Computed values

crystal  case  theory  remark  result
amorphous SiO2 with 4.1 OH per nm²  reaction O-H* + Ru(EtCp)2 → O-Ru(EtCp)* + EtCpH (Ru(EtCp)2 = bis(ethylcyclopentadienyl)ruthenium) at a full inhibitor layer of acetic acid (bound by AcOH + OH* → C2H3O2* + H2O; 3.4 per nm²), less one molecule per cell,, 1.45 nm² cell, gas at 10 Pa  transition-state theory on r2SCAN+rVV10  not checked against measurements; one patch of a glass that a learned potential made; the slab has a lower form; with estimated vibrations  log10 of the site-normalised net rate (s⁻¹) at 150 °C, parallel reactions not considered -19.3
clean (110) surface of molybdenum  reaction Si(NCO)4 → Si(NCO)3* + NCO* at a full inhibitor layer of butanethiol (bound by BuSH → C4H9S* + ½ H2; 5.9 per nm²), less one molecule per cell,, 1.54 nm² supercell  optB88-vdW//r2SCAN+rVV10  not checked against measurements; the inhibitors move aside, over an unknown barrier; the top may be a constrained point on the way into the layer  saddle-point energy relative to the isolated reactants 0.51 eV; ΔETS, inhibited minus uninhibited surface, each at its best site 3.95 eV
Si(100)-(2×1), with one H on each dimer atom, carrying the product of MoOF4 → MoOF4* (with new covalent bonds, with further changes of bonds)  reaction MoF4(μ-O)* + H2 → MoHF3(μ-O)* + HF, at a gas pressure of 10 Pa, in a 1.18 nm² simulation cell  transition-state theory on rev-vdW-DF2//r2SCAN+rVV10  not checked against measurements; a higher saddle may lie on the way; other bonds change too; the precursor's own reaction is doubtful; the saddle may be that of another motion  Arrhenius Ea of the reaction from the adsorbed state at 250 °C 0.75 eV; log10 of the first-order rate constant for reaction of the adsorbed species, in s⁻¹, at 250 °C 6.5; log10 of the backward rate constant (s⁻¹) at 250 °C 12.6; log10 of the reactive sticking probability at 250 °C -7.9
bare Cu(111)  reaction [C5H4N]* + Ru(PhEt)(Et-chd) → [C5H4N]Ru(PhEt)* + Et-chd (Ru(PhEt)(Et-chd) = (1-ethyl-1,4-cyclohexadiene)(ethylbenzene)ruthenium) at a full inhibitor layer of pyridine (bound by pyridine → C5H4N* + ½ H2; 4.7 per nm²), 1.48 nm² cell  optB88-vdW//r2SCAN+rVV10  not checked against measurements; a surface atom is drawn up, over an unknown barrier; from a constrained structure, not a true saddle  saddle-point energy relative to the isolated reactants 2.40 eV; activation barrier from the adsorbed state 3.30 eV